Calculated properties

Task: estimate the r²SCAN result for decohesion at a (111) layer of phosphorus atoms substituting for silicon in cubic Si in No. 227 (3.9 P per nm² or 1 per 2 primitive cells of the plane, neutral cell, cut between atomic planes 2.36 Å apart, with P on the relaxed surface after cleaving) (remark: may depend on the slab's thickness; may be a surface state).
Answer: E_vac − E_HOMO for the surface with P 5.27 eV